Relaxed structures from a DFT study of an ordered monolayer of the phosphonic acid C4H11O3P (R-PO(OH)2 → RPO3H* + H*, R = butyl, H* on a surface anion) on bare β-Ga2O3(010)

They can include metastable forms, forms that only their symmetry keeps from distorting, and reference structures, such as a clean host or a free molecule. Many lattices were held, and may come from another functional. Learned potentials proposed many of the starting structures, and made any amorphous part.

A slab (4 C, 24 Ga, 11 H, 39 O and 1 P atoms), relaxed in rev-vdW-DF2 with the first 20 atoms held:
79
Lattice="2.8843 11.8541 0 -5.7975 0 0 0 0 36" pbc="T T F"
O -4.342 0.069 1.014
O -4.298 3.641 1.036
O -1.664 3.983 1
O -1.263 7.878 1
O 1.372 8.219 1.035
O 1.416 11.791 1.014
Ga -4.383 1.8 1.404
Ga -0.049 4.481 1.366
Ga -2.877 7.38 1.366
Ga 1.456 10.06 1.404
Ga -1.458 0.983 2.488
Ga -2.792 4.064 2.47
Ga -0.135 7.796 2.471
Ga -1.469 10.877 2.488
O 0.099 5.854 2.574
O -3.025 6.006 2.574
O 0.068 2.008 2.723
O -2.979 2.07 2.684
O 0.053 9.79 2.684
O -2.995 9.852 2.723
O -4.221 3.862 4.145
O -1.606 4.043 4.076
O -1.316 7.819 4.076
O 1.301 7.998 4.148
O -1.502 0.037 4.154
Ga 0.014 4.909 4.213
Ga -2.935 6.951 4.214
O -1.43 11.822 4.154
Ga -4.475 1.882 4.259
Ga 1.549 9.977 4.271
Ga -2.776 4.036 5.591
Ga -0.143 7.831 5.595
Ga -1.463 0.994 5.745
O -3.033 2.038 5.738
O -2.972 5.94 5.737
O 0.043 5.921 5.732
O 0.108 9.826 5.74
Ga -1.466 10.853 5.74
O 0.145 1.889 5.787
O -3.087 9.986 5.809
O -1.524 3.943 7.122
O -1.4 7.904 7.103
O -4.268 3.899 7.161
O 1.314 7.967 7.169
Ga -4.423 1.915 7.295
O -1.51 0.057 7.394
Ga -0.006 4.989 7.372
Ga -2.936 6.901 7.37
Ga 1.495 9.951 7.353
O -1.397 11.816 7.369
Ga -2.843 4.138 8.469
Ga -0.116 7.746 8.485
O 0.094 2.141 8.807
O -3.022 2.292 8.825
O -2.973 9.646 8.761
O 0.071 9.598 8.836
Ga -1.541 1.192 8.884
O -2.933 5.88 8.89
O -0.014 5.996 8.902
Ga -1.416 10.697 8.878
H -5.153 1.799 9.556
H -3.331 9.61 9.721
O -1.835 11.829 10.304
O -1.446 0.338 10.502
H 0.994 4.226 10.994
P 2.674 11.483 11.191
O -3.327 10.001 11.319
H -3.812 1.906 11.397
H -3.137 4.325 11.619
H -0.548 2.413 11.849
C -4.161 3.995 11.863
C -4.207 2.51 12.23
C 0.176 2.043 12.598
C 0.017 0.516 12.747
H -4.515 4.629 12.692
H -3.533 2.312 13.085
H -4.916 0.065 13.262
H -0.879 0.268 13.341
H -0.121 2.519 13.549
